First-principles data

[HSE06 ΔSCF on r²SCAN+rVV10 geometries] α-cristobalite SiO2(101) with 4.9 single silanols per nm², N atom (in C6H16NSi; bonded to 2 C and Si; accepting an H bond from O) of the adsorbed product of the step O-H* + SiMe3(NEt2) → O-SiMe2(NEt2)* + CH4, coverage 0.61 per nm² (remark: not checked against measurements; the product may have lower forms): core-level N 1s binding-energy shift (relative to N bonded to 2 C and Si in gaseous SiMe3(NEt2)) = 0.83 eV
[detailed balance with unit sticking on r²SCAN+rVV10//rev-vdW-DF2] HF adsorbate on Ir(211) (remark: the same calculation in rev-vdW-DF2 missed its lab check on binding energies): log10 of the desorption rate constant in s⁻¹ at 200 °C = 10.1, log10 of the desorption rate constant in s⁻¹ at 300 °C = 10.7, log10 of the desorption rate constant in s⁻¹ at 400 °C = 11.1
[harmonic transition-state theory on r²SCAN+rVV10//rev-vdW-DF2] reaction C₂H₅* + O* → CH₃CH* + OH* on the Cu(111) surface (remark: the same calculation in rev-vdW-DF2 missed its lab check on barriers): log10(kf/s⁻¹) at 200 °C, per site at unit coverages = 2.1, log10(kf/s⁻¹) at 300 °C, per site at unit coverages = 4.0, log10(kf/s⁻¹) at 400 °C, per site at unit coverages = 5.3, log10 of the reverse rate constant in s⁻¹ at 300 °C, per site at unit coverages = 3.9
[r²SCAN+rVV10] tetragonal (P42/nmc) Hf0.5Zr0.5O2 with Ga on 3.12% of the cation sites and Ta on 3.12% of the cation sites, stress-free, one quasi-random Hf15Zr15GaTaO64 cell (remark: this method missed its lab check): tr(ε^S)/3 (static, relative) = 57.6, minimum principal static dielectric constant (clamped, constant strain) = 17.9, intermediate principal clamped static permittivity ε^S = 66.0, largest principal static dielectric constant at fixed strain = 89.0
[r²SCAN+rVV10] amorphous silicon oxycarbide with 9% C and no H (modelled as Si42C10O64), reaction Si-C + HF → Si-F + H-C of one molecule with one Si-C bond, lowest found in a search over such bonds (remark: this method missed its lab check on reaction energies; the glass is a bond-switching model): overall reaction energy from the free gas molecule and guest-free glass to the product (negative if downhill) = -2.62 eV
[harmonic transition-state theory on rev-vdW-DF2] Ta(NH₂)F₃(ads) → TaF₃(ads) + NH₂(ads) on ε-TaN(10-11) (N termination) (remark: this method missed its lab check on barriers): log₁₀ of the forward rate constant kf (s⁻¹) at 200 °C = 6.3, log₁₀ of the forward rate constant kf (s⁻¹) at 300 °C = 7.5, log₁₀ of the forward rate constant kf (s⁻¹) at 400 °C = 8.4, log10 of the reverse rate constant in s⁻¹ at 300 °C, per site at unit coverages = 4.7
[r²SCAN] diffusion of the Al self-interstitial in bulk CoAl (remark: this method missed its lab check; the defect's lowest form includes an antisite, and might come apart; a path might leave an antisite behind; the host has moments that may be an artifact; not relaxed in its magnetic state): E_mig = 0.62 eV
[DD-r²SCAN] BN (boron nitride) (space group F-43m, No. 216), Si_B–Hᵢ pair, energetically preferred configuration in each charge state (remark: the pair may not be bound; not checked against measurements): charge-state transition level (0/2+) referenced to the VBM = 2.89 eV, pressure coefficient of ε(+2/0) − EV = -6 meV/GPa, pressure coefficient of EC − ε(+2/0) = 10 meV/GPa
[r²SCAN on r²SCAN+rVV10 geometries] t-Hf₀.₅Zr₀.₅O₂ (112) slab in vacuum (P42/nmc, 8 cation layers), Miller indices referred to a 3.6 × 3.6 × 5.2 Å cell, alternating Hf and Zr planes, 1 O adsorbed as peroxide per 37 Å² cell on each surface (remark: not checked against measurements; rough, as the bare film leaves this phase): chemisorption energy per O from O₂ as a peroxo species on the bare film (negative when favoured) = -0.078 eV
[ωB97M-V/SMD//B3LYP-D4] intermediate in the aqueous cleavage of the Sn-N bond of Sn(OH)3-NHSn(OH)3 (a cluster model of the oxidised surface of a nitride of Sn) by HF, 3 further explicit waters, etchant at 1 mol/L, a path on which the metal first binds the new group; at this point: with the bond whole and a new group other than water on the metal: Sn–N(leaving group) Wiberg bond index = 0.42, IAO partial charge of the central Sn = 1.97 e, IAO charge q(N) of the leaving atom = -0.95 e, Wiberg bond order of the new Sn–F bond = 0.46
[transition-state theory on PBEsol with r²SCAN+rVV10's prefactor] Cu monomer at a close-packed step on W(110) (remark: the same calculation in r2SCAN+rVV10 missed its lab check on barriers): jump rate per path over the step edge to the lower terrace at 25 °C = 2000 s⁻¹, jump rate per path over the step edge to the lower terrace at 100 °C = 110000 s⁻¹, jump rate per path over the step edge to the lower terrace at 250 °C = 1.1e+07 s⁻¹, jump rate per path over the step edge to the lower terrace at 400 °C = 1.4e+08 s⁻¹
[HSE06-D3//r²SCAN+rVV10] acetylacetone (enol) adsorbed on bare GaAs(110), coverage 0.74 per nm², intact (remark: the same calculation in r2SCAN+rVV10 missed its lab check): Ead (negative values indicate attraction to the surface) = -1.12 eV
[transition-state theory on optB88-vdW//r²SCAN+rVV10] bare C54-phase TiSi₂(001), reaction Hf(NMe2)4 → C8H23HfN4* + H* (by C-H scission; Hf(NMe2)4 = tetrakis(dimethylamido)hafnium) at a full inhibitor layer of 3-hexyne (bound by hexyne → C6H9* + H*; 2.6 per nm²), surface cell area 1.57 nm², p = 10 Pa (remark: not checked against measurements; a product has no bond to the surface, and might desorb; the slab has a lower form; with estimated vibrations): log10 of the reverse rate constant in s⁻¹ at 250 °C = 8.8
[r²SCAN] peroxide state of self-trapped holes (charge +2) in amorphous Ga-Zn oxide with cation ratio Ga:Zn = 5:1, on atoms within a few Å of an O site at the top of the valence band, originally bonded to Ga at 1.75 Å, Ga at 1.79 Å (remark: a learned potential made the glass; not checked against measurements, and a related check on crystals missed; a single hole may be bound too weakly; one site in one model; the holes would rather be in the valence band): effective correlation energy U = -0.04 eV
[r²SCAN] amorphous In-Ga-Zn oxide (In:Ga:Zn = 2:1:1), In atom (bonded to 5 O and 1 H; to 6 O without the defect; 2.25 Å from the defect) at an O vacancy holding two H (charge 0; as two H on metals; the missing O was bonded to 3 In and 1 Zn; nearest metals In at 2.0 Å, In at 2.2 Å, In at 2.3 Å, Zn at 3.1 Å and Ga at 3.6 Å) (remark: such values missed their lab check, which had only other elements; a learned potential made the glass): nuclear quadrupole interaction constant C_Q(¹¹⁵In) = 141 MHz, electric field gradient asymmetry parameter = 0.45
[r²SCAN with HSE06 band edges] w-aluminium nitride, Pᵢ (remark: a lower state may be missing): maximum stable charge state, q_max = 5 e, minimum stable charge state = -1 e